Ga on As's site near the interface of Al2O3 on cation-terminated In0.5Ga0.5As(001), 4.7 Å into the In0.5Ga0.5As from interface 2, the lower cation-terminated (001) face of In0.5Ga0.5As against Al2O3, at a site bonded to 2 Ga + 2 In | DFT-HSE06 (remark: one site in one model; one charge is only metastable; not converged with the cell's size; this method missed its lab check; includes rebonding) | Franck–Condon (vertical) charge transition level, +1 → 0, above the In0.5Ga0.5As valence band edge 0.26 eV | structural relaxation energy after vertical charging, q = +1 to q = 0 0.28 eV | configuration-coordinate difference ΔQ between the +1 and 0 charge states 15.2 amu^½ Å
As vacancy near the pseudomorphic In0.5Ga0.5As/InP(001) interface, 0.8 Å into the In0.5Ga0.5As from interface 1, at a site bonded to 1 Ga + 3 In | DFT-HSE06 (remark: one site in one model; one charge is only metastable; not converged with the cell's size; this method missed its lab check; includes rebonding) | Franck–Condon (vertical) charge transition level, -1 → -2, above the In0.5Ga0.5As valence band edge 1.23 eV | structural relaxation energy after vertical charging, q = -1 to q = -2 0.13 eV | Franck–Condon (vertical) charge transition level, -2 → -1, above the In0.5Ga0.5As valence band edge 0.94 eV | structural relaxation energy after vertical charging, q = -2 to q = -1 0.15 eV | configuration-coordinate difference ΔQ between the -1 and -2 charge states 4.5 amu^½ Å